DFT results

Calculations on one impact of a neutral 25 eV O atom on bare Ru(0001) (incident along the normal, aimed at a point 0.1 Å from the highest Ru atom, on a line that passes 0.10 Å from Ru at the top and 1.48 Å from Ru 2.0 Å below the top, slab at 0 K, at the moment of the greatest force on the projectile) with r²SCAN+rVV10 on r²SCAN geometries (remark: not checked against measurements; the pseudopotentials make the closest collision's repulsion too high; one trajectory, not a mean) yield a potential energy (relative to the slab at rest and the projectile far away) of 21.77 eV. With PBEsol on r²SCAN geometries, we obtain for one impact of a neutral 25 eV Cl atom on initially clean buckled-dimer Si(100)-p(2×2) with 13.5 F atoms added per nm² (incident normal to the surface, aimed at a point 0.1 Å from the highest Si atom, on a line 1.30 Å from F 0.8 Å above the top and 1.50 Å from F 0.6 Å above the top, slab at 0 K, at the time of maximum force acting on the projectile) (remark: not checked against measurements; one trajectory, not a mean) a potential energy (relative to the slab at rest and the projectile far away) of 12.18 eV. Calculations on one impact of a neutral 25 eV Ar atom on Mo(110) covered by a half-monolayer O adlayer in threefold hollows, (2×1) periodicity (polar angle 0°, aim offset 0.1 Å from the middle of the largest open gap between the top atoms, incoming line 1.57 Å from Mo (0.1 Å below top) and 1.60 Å from Mo (0.1 Å below top), 0 K substrate, at the moment the projectile feels the largest force) with RPBE on r²SCAN geometries (remark: not checked against measurements; one trajectory, not a mean) yield a potential energy (relative to the slab at rest and the projectile far away) of 14.80 eV. Calculations on one impact of a neutral 25 eV Ar atom on initially bare TiN(100), after adding 8.4 Cl per nm² (incident along the normal, aimed at a point 0.1 Å from the highest atom, which is Cl, on a line that passes 0.10 Å from Cl 2.2 Å above the top and 0.10 Å from Ti at the top, slab at 0 K, at the moment of the greatest force on the projectile) with r²SCAN+rVV10 on r²SCAN geometries (remark: not checked against measurements; one trajectory, not a mean) yield a potential energy (relative to the slab at rest and the projectile far away) of 13.48 eV. Calculations on one impact of a neutral 25 eV Ar atom on reconstructed bare monoclinic HfO2(001) (θ = 0°, aim point 0.1 Å from the topmost Hf atom, impact parameters 1.72 Å to O at the top and 0.10 Å to Hf at 0.9 Å below the top, T = 0 K, at peak force on the projectile) with RPBE on r²SCAN geometries (remark: not checked against measurements; one trajectory, not a mean) yield a potential energy (relative to the slab at rest and the projectile far away) of 21.06 eV. Calculations on one impact of a neutral 25 eV Cl atom on reconstructed bare β-Si3N4(0001) (incident along the normal, aimed at a point 0.1 Å from the highest Si atom, on a line that passes 0.10 Å from Si 0.6 Å below the top and 1.66 Å from N at the top, slab at 0 K, at the moment of the greatest force on the projectile) with r²SCAN+rVV10 on r²SCAN geometries (remark: not checked against measurements; one trajectory, not a mean) yield a potential energy (relative to the slab at rest and the projectile far away) of 13.79 eV. Calculations on one impact of a neutral 15 eV Ar atom on amorphous SiO2 grafted with 4.1 Si-CH3 per nm² (incident along the normal, on a line that passes 0.98 Å from H 1.2 Å above the top and 1.54 Å from H 1.4 Å above the top, slab at 0 K, at the moment of the greatest force on the projectile) with PBEsol on r²SCAN geometries (remark: not checked against measurements; one trajectory, not a mean; a learned potential made the glass) yield a potential energy (relative to the slab at rest and the projectile far away) of 5.06 eV. Calculations on one impact of a neutral 4 eV Xe atom on pristine platinum (111) surface (45° off-normal incidence, aimed along a line 1.61 Å from one top-layer Pt atom and 0.84 Å from another, substrate temperature 0 K, at the instant of maximum force on the projectile) with PBEsol on r²SCAN geometries (remark: not checked against measurements; one trajectory, not a mean) yield a potential energy (relative to the slab at rest and the projectile far away) of 1.02 eV. Calculations on one impact of a neutral 5 eV F atom on pristine tungsten (110) surface (at normal incidence, lateral offsets 0.87 Å from W at the top and 0.84 Å from W 2.1 Å down from the top, surface at 0 K, at F_max on the projectile) with r²SCAN+rVV10 on r²SCAN geometries (remark: not checked against measurements; one trajectory, not a mean) yield a potential energy (relative to the slab at rest and the projectile far away) of 2.32 eV. With r2SCAN, we obtain for one impact of a neutral 35 eV Ar atom on monolayer of WSe2 (incident along the normal, aimed at a point 0.1 Å from the highest atom, which is Se, on a line that passes 0.10 Å from Se at the top and 1.81 Å from W 1.7 Å below the top, slab at 0 K, at the moment of the greatest force on the projectile) (remark: not checked against measurements; one trajectory, not a mean) a potential energy (relative to the slab at rest and the projectile far away) of 23.59 eV. Calculations on one impact of a neutral 25 eV Ar atom on pristine copper (100) surface (normal incidence, impact line 0.95 Å from one top Cu atom and 1.75 Å from another top Cu atom, slab at 0 K, at peak force on the projectile) with r2SCAN (remark: not checked against measurements; one trajectory, not a mean) yield a potential energy (relative to the slab at rest and the projectile far away) of 11.96 eV. Calculations on one impact of a neutral 50 eV Ar atom on bare MgO(100) (incident along the normal, aimed at a point 0.1 Å from the middle of the widest gap between the top atoms, on a line that passes 1.40 Å from O at the top and 1.45 Å from Mg at the top, slab at 0 K, at the moment of the greatest force on the projectile) with PBEsol on r²SCAN geometries (remark: not checked against measurements; one trajectory, not a mean) yield a potential energy (relative to the slab at rest and the projectile far away) of 17.95 eV.